Simulation summary

formula	space group	case	method	result
thallium strontium chloride (TlSrCl3)	#63	-	r2SCAN+rVV10	cell volume per atom 30.2 Å^3/atom
La2Pd4Al3	Cmce	-	r²SCAN	calculated band gap Eg 0.00 eV
Mn-Fe-Al compound Mn2Fe3Al3	#8	-	r²SCAN	cell volume per atom 13.1 Å^3/atom
lanthanum tantalum oxide (LaTa2O6)	#12	-	r²SCAN	incompressibility 141 GPa
Ni5Pt	Cmmm	(111) surface	r²SCAN	E_surf 2.23 J/m2
PuReB2	Pnma	-	r²SCAN	net spin moment 0.00 μ_B/atom
zirconium rhodium silicide (Zr15RhSi16)	#5	-	r²SCAN	net spin moment 0.00 μ_B/atom
lanthanum zirconium oxide (La3ZrO)	#221	-	PBEsol	D_calc 6.95 g/cm^3; decomposition energy (negative if stable) 91 meV per atom; total DOS at the Fermi energy 1.02 per eV per atom
SrSI	#12	N-for-S substitution	the study of a defect (r2SCAN+rVV10, against HSE06's band edges)	ΔHf of the defect at EF = E_VBM + Eg/2 in its most favorable growth limit 3.69 eV
SrCsAsTe3(111) surface	#14	-	r2SCAN+rVV10	E_surf 0.29 J/m2
uranium nickel copper silicide (UNiCuSi2)	#119	-	r²SCAN	elongation of the Wulff shape 1; flatness of the Wulff polyhedron 1.17; dominant facet family's share of the equilibrium crystal shape (ECS) area 43 %; average surface energy of the equilibrium crystal shape 1.677 J/m2; formation energy of a 5 nm nanoparticle -0.342 eV per atom; equilibrium morphology sphericity 0.94
yttrium boride (YB4)	#127	H interstitial	r²SCAN	single-atom hydrogen binding energy in the host -0.51 eV; change in cell volume induced by one extra hydrogen atom 1.8 Å3; change in the cell's net magnetic moment due to a single hydrogen interstitial 0.00 μB
Cs2Bi2O5	P1	-	r²SCAN	calculated band gap Eg 2.30 eV
cobalt gallium germanide (CoGa6Ge2)	#189	-	r²SCAN	cell volume per atom 16.6 Å^3/atom
Zr-Nb-Ga compound ZrNbGa	#139	-	r2SCAN+rVV10	D_calc 7.51 g/cm^3; decomposition energy (negative if stable) 0 meV per atom; cohesive energy (E_coh) 5.78 eV per atom; total DOS at the Fermi energy 0.85 per eV per atom
magnesium zinc oxide (Mg4ZnO5)	#166	-	the study of doping limits (r2SCAN, against HSE06's band edges)	p-type dopability limit above the valence band edge 0.53 eV; n-type Fermi-level pinning position below the conduction band edge 1.27 eV; lower of the n-type and p-type doping limits 0.53 eV
AsS	Pbcn	interstitial F	r2SCAN+rVV10, against HSE06's band edges	donor CTL below the CB minimum 0.57 eV; acceptor transition level relative to the valence band maximum 0.64 eV; ionisation energy of the defect's deepest level with respect to the closer band edge 0.57 eV
Ta-W-Mo compound Ta6W3Mo	#11	(10-2) surface plane	r²SCAN	WF 4.81 eV
GaAlAsP	R3m	-	HSE06	calculated direct gap Eg^dir 2.07 eV; D_calc 3.88 g/cm^3; decomposition energy (negative if stable) 34 meV per atom
Co3Pb5Si	C2/m	(010) surface	r²SCAN	WF 4.10 eV
lanthanum vanadium nitride (La3V2N6)	#139	-	r²SCAN	G 87 GPa; E 223 GPa
calcium nickel germanide (CaNiGe)	#14	-	revTPSS	net spin moment 0.00 μ_B/atom
CrYO4F	#14	-	r²SCAN	incompressibility 91 GPa
BaSrGdBiO6	P-1	-	r2SCAN+rVV10	ΔHf -2.69 eV per atom